According to RPBE//r2SCAN+rVV10, the etch step (*Si)SiCl3 + *Ge-Cl → *Si-*Ge + SiCl4(g), where the two that stay were already bonded before the step (SiCl4 leaving, with a neighbour's Cl; once the site has reacted with 2 Cl2) on Cl-terminated Si0.5Ge0.5(100)-(2×1) with one Cl per dimer atom (Si–Cl = 2.05/2.05/2.06 Å and Si–Si = 2.46 Å at the reacting Si before scission of its 2.46 Å bond, 1.22 nm² supercell) (remark: r2SCAN+rVV10 missed its lab check on barriers; includes the strain of a crowded layer; may include the relief of strain in an etched pit; one random arrangement of the alloy) has a reverse barrier from the adsorbed products of 1.95 eV.
According to RPBE, a normal Si–N bond at the polar-face nitrided SiO2/4H-SiC interfaces (0.3 Å into the amorphous SiO2 from interface 1, the Si face, (0001), of 4H-SiC against nitrided SiO2, total charge 0, reaction: among the atoms of Si-N + HCl, a step that breaks Si-C and Cl-H and forms Si-Cl, Si-C and N-H) (remark: one path at one site in one model; a more direct path may be much lower; more than one step, with one saddle converged; not checked against measurements) has a reverse activation energy of 1.94 eV.